Task: estimate the PET-MAD-S 1.6 (machine-learned potential) result for Mo$_2$Cu [I4/mmm].
Answer: mean atomic volume 14.6 Å3/atom

Task: estimate the r²SCAN result for MoCu$_2$ [I4/mmm] (at the lattice parameters of NbCu$_2$).
Answer: calculated energy band gap 0.00 eV

Task: estimate the r²SCAN result for Sr$_2$TaNbO$_7$ [Cm].
Answer: lattice constant a 6.897 Å, b 10.31 Å, unit-cell edge length c 5.639 Å, density 4.751 g/cm^3, average nearest-neighbor distance 1.965 Å and conventional-cell β 102.1 deg

Q: What does PBEsol+SOC give for Na2Al2Po3Te [Fmm2] (remark: doubtful: it includes the strain energy of another functional's geometry)?
A: The formation energy per atom is -0.41 eV/atom.